Computed values

Within r²SCAN, He at an interstitial site in zirconium titanium nitride (Zr₂TiN) (No. 71) is found to have a binding energy E_b of one inserted He atom of -2.38 eV, a relaxation volume of one He interstitial of 5.4 Å3 and a net spin moment change of the simulation cell after inserting one helium atom of 0.02 μ_B.